{"formula": "C3 Hf2 N2 Nb1 Zr2", "sg": "Imm2", "xc": "r²SCAN", "DOS near EF (about ±0.4 eV) [states/eV per atom]": 0.265, "energy relative to the composition-weighted average of Hf4NbC3N2 and Zr4NbC3N2 in their Imm2 forms [meV atom⁻¹]": 1.497}